Computed values

| formula | system | theory | remark | result |
|---|---|---|---|---|
| the aqueous cleavage of the Si-N bond of Si(OH)3-NH2 (a cluster model of silicon nitride) by HF with acetic acid | 3 further explicit waters, etchant at 1 mol/L, its parts already together, associative path | LC-ωPBE-D3(BJ)/SMD//B3LYP-D4 | this method missed its lab check; the change with temperature is unreliable; ωB97M-V's Si-N barriers are far below those from measured etch rates | base-10 logarithm of the per-bond Eyring rate in s⁻¹ at 80 °C and a pre-associated etchant concentration of 1 mol L⁻¹ 10.1 |
| Mg-doped tetragonal (P42/nmc) HfO2 with Mg on 3.12% of cation sites and compensating vacancies on 1.56% of O sites | clamped to the polar phase's (001) plane at -2% biaxial strain, in its own lowest orientation, one quasi-random Hf31MgO63 cell | r²SCAN+rVV10 | the cell is held, and may deform if free | ⟨Z*⟩ of Mg 2.25 e; ⟨Z*⟩ of Hf 5.22 e; ⟨Z*⟩ of O -2.60 e |